Computed values

- Ba2NiTiO6 (R-3m): r2SCAN+rVV10 volume 13 Å^3/atom
- Y3InN (Pm-3m): PBEsol volume 22 Å^3/atom
- CaMgNiH₄ (P2₁3, cubic): r2SCAN+rVV10 volume 11 Å^3/atom
- Lu₂MgRh (Fm3̄m, cubic): r2SCAN+rVV10 volume 21 Å^3/atom